amorphous indium gallium oxide with an atomic In:Ga ratio of 1:2, O atom (neighbours Ga at 1.93 Å (which has 4 O), Ga at 1.96 Å (3 O), Ga at 2.05 Å (4 O), In at 2.31 Å (5 O); 3.44 Å from the defect) at an O vacancy holding one H (charge 0; as H on metal; the missing O was bonded to 2 In and 2 Ga; nearest metals Ga at 1.7 Å, Ga at 2.3 Å, In at 2.4 Å, In at 2.6 Å and Ga at 3.6 Å)
functional: r2SCAN
remark: a learned potential made the glass; it may ionize in a larger cell; this form is never the stable one in HSE06
net s spin on the atom (in its PAW sphere): 0.009 electrons
net p spin on the atom (in its PAW sphere): 0.043 electrons

amorphous InGaZnO4 of low density (5.24 g/cm³), O atom (neighbours Ga at 1.82 Å (which has 4 O), Zn at 1.99 Å (3 O), In at 2.11 Å (5 O); 3.1 Å from the defect) at an O vacancy with one H 2.5 Å away (charge 0; as H on metal; the missing O was bonded to 1 Ga and 2 Zn; the metals nearest to the vacant site are Ga at 1.7 Å, Zn at 1.8 Å, Zn at 2.2 Å, Ga at 3.5 Å and Zn at 3.6 Å)
functional: r2SCAN
remark: a learned potential made the glass; this form is never the stable one in HSE06
net s spin on the atom (in its PAW sphere): 0.005 electrons
net p spin on the atom (in its PAW sphere): 0.046 electrons

amorphous gallium zinc oxide with an atomic Ga:Zn ratio of 2:1, Ga atom (neighbours O at 1.85, 1.88, 1.89, 1.97 and 2.04 Å; nearest metal Zn at 2.85 Å; 3.62 Å from the defect) at an O vacancy (charge +1; the missing O was bonded to 2 Ga and 1 Zn; nearest metals Ga at 1.6 Å, Zn at 1.8 Å, Ga at 3.1 Å, Zn at 3.3 Å and Ga at 3.5 Å)
functional: HSE06 on r2SCAN geometries
remark: a learned potential made the glass; this form is never the stable one in HSE06
net s spin on the atom (in its PAW sphere): 0.002 electrons
net p spin on the atom (in its PAW sphere): 0.001 electrons
net d spin on the atom (in its PAW sphere): 0.001 electrons

amorphous In-Ga-Zn oxide (In:Ga:Zn = 1:2:1), Zn atom (neighbours O at 1.94, 1.96 and 2.01 Å; H at 1.78 Å; nearest metal In at 2.86 Å; 1.78 Å from the defect) at an O vacancy with one H 3.4 Å away (charge 0; as H on metal; the missing O was bonded to 1 In, 2 Ga and 1 Zn; the metals nearest to the vacant site are In at 1.8 Å, Zn at 2.0 Å, Ga at 2.5 Å, Ga at 3.2 Å and Ga at 3.3 Å)
functional: HSE06 on r2SCAN geometries
remark: a learned potential made the glass; this form is never the stable one in HSE06
net s spin on the atom (in its PAW sphere): 0.007 electrons
net p spin on the atom (in its PAW sphere): 0.024 electrons
net d spin on the atom (in its PAW sphere): 0.019 electrons